Calculated properties

1. pseudomorphic V/Al(100), film thickness 1 ML: r²SCAN+rVV10 work function 4.15 eV, closest film–substrate contact to Al, first film layer 2.69 Å, abs(μ_spin) per atom (Hirshfeld, top layer) 2.00 μB, first moment of the top layer's d-projected DOS relative to E_F 0.58 eV
2. an adlayer of CH on Pt(111), 1.29 nm² cell: rev-vdW-DF2 work function Φ at 7.0 nm⁻² 4.26 eV, average Bader charge per adsorbate at a coverage of 7.0 nm⁻² -0.17 e, work function Φ at 14.8 nm⁻² 2.99 eV, average Bader charge per adsorbate at a coverage of 14.8 nm⁻² -0.21 e
3. IrAl (Pm-3m), free-standing 1.06 nm thick (110) film, 5 atomic layers, with 7.9 Cl atoms/nm² adsorbed in an ordered layer on the top face: PBEsol on rescaled r²SCAN geometries (remark: this method missed its lab check on elements' work functions) WF (avg. of top and bottom faces) 5.12 eV
4. titanium nitride (TiN) (No. 225), free-standing (100) slab, 0.21 nm thick,, thickness of 1 atomic plane: DFT-r2SCAN (remark: this method missed its lab check on elements' work functions; magnetic here, unlike the bulk, perhaps spuriously) work function 4.16 eV
5. F-covered Al(110) at a coverage of 17.8 F atoms/nm², starting from the clean surface, 0.90 nm^2 surface supercell: rev-vdW-DF2//r²SCAN+rVV10 (remark: a rebuilt layer, which a real surface needn't reach; r2SCAN+rVV10 missed its lab check on level shifts) work function 4.05 eV, change in work function from the unmodified surface -0.21 eV
6. niobium arsenide (NbAs) (No. 109), free-standing (001) slab, 1.18 nm thick,, 8-atomic-layer slab, asymmetric termination, ordered O adsorption on the Nb-terminated top side at a coverage of 8.3 × 10¹⁴ atoms/cm²: RPBE on rescaled r²SCAN geometries (remark: this method missed its lab check on elements' work functions) WF (avg. of top and bottom faces) 5.05 eV
7. an adlayer of SiCl on Si-terminated CoSi2(111), 1.12 nm² cell: rev-vdW-DF2 (remark: the surface itself rearranges) work function Φ at 11.7 nm⁻² 5.39 eV
8. atomic chlorine adsorbed as a layer on Al/Ni-terminated NiAl(110), cell cross-section 0.94 nm^2: rev-vdW-DF2 work function Φ at 9.6 nm⁻² 5.58 eV, average Bader charge per adsorbate at a coverage of 9.6 nm⁻² -0.70 e, work function Φ at 10.7 nm⁻² 5.34 eV, average Bader charge per adsorbate at a coverage of 10.7 nm⁻² -0.70 e, work function Φ at 12.8 nm⁻² 5.83 eV, average Bader charge per adsorbate at a coverage of 12.8 nm⁻² -0.67 e
9. CHC on Mo(321), cell cross-section 1.11 nm^2: rev-vdW-DF2 work function Φ at 4.5 nm⁻² 4.39 eV, average Bader charge per adsorbate at a coverage of 4.5 nm⁻² -1.42 e, work function Φ at 5.4 nm⁻² 4.33 eV, average Bader charge per adsorbate at a coverage of 5.4 nm⁻² -1.40 e, work function Φ at 7.2 nm⁻² 4.15 eV, average Bader charge per adsorbate at a coverage of 7.2 nm⁻² -1.21 e
10. an adlayer of N(CH3)2 on Si-terminated TaSi2(10-12), 1.53 nm² cell: rev-vdW-DF2 (remark: the surface itself rearranges; a forced packing, past saturation) work function Φ at 6.5 nm⁻² 3.29 eV, average Bader charge per adsorbate at a coverage of 6.5 nm⁻² -0.76 e
11. NH adlayer on the N-terminated ε-TaN(101̄1) surface, cell cross-section 1.12 nm^2: rev-vdW-DF2 work function Φ at 7.1 nm⁻² 4.60 eV, average Bader charge per adsorbate at a coverage of 7.1 nm⁻² -0.96 e, work function Φ at 8.0 nm⁻² 4.43 eV, average Bader charge per adsorbate at a coverage of 8.0 nm⁻² -0.90 e
12. pseudomorphic Al on bare WC(0001), ending in W, 3 monolayers: r²SCAN+rVV10 work function 4.20 eV, closest film–substrate contact to W, first film layer 2.78 Å, first-layer Bader charge per atom 0.61 e, abs(μ_spin) per atom (Hirshfeld, top layer) 0.00 μB
13. pseudomorphic Au/Mo(110), film thickness 1 ML: r²SCAN+rVV10 work function 4.89 eV, closest film–substrate contact to Mo, first film layer 2.87 Å, first-layer Bader charge per atom -0.29 e, abs(μ_spin) per atom (Hirshfeld, top layer) 0.00 μB, first moment of the top layer's d-projected DOS relative to E_F -4.26 eV
14. RuAl(110) slab, initially bare, with I surface coverage of 12.0 atoms per square nanometre, 1.00 nm^2 surface supercell: r²SCAN+rVV10 (remark: a rebuilt layer, which a real surface needn't reach; r2SCAN+rVV10's magnetism here may be an artefact; this method missed its lab check on level shifts) work function 5.61 eV, change in work function from the unmodified surface 0.78 eV
15. W(110), with half a layer of O in threefold hollows (2×1), 1.13 nm² cell: r²SCAN+rVV10 work function 5.13 eV
16. Ni(111) bearing an EtCp adlayer, cell cross-section 1.32 nm^2: rev-vdW-DF2 work function Φ at 0.8 nm⁻² 4.50 eV, average Bader charge per adsorbate at a coverage of 0.8 nm⁻² -0.26 e, work function Φ at 1.5 nm⁻² 3.95 eV, average Bader charge per adsorbate at a coverage of 1.5 nm⁻² -0.35 e, work function Φ at 2.3 nm⁻² 3.64 eV, average Bader charge per adsorbate at a coverage of 2.3 nm⁻² -0.40 e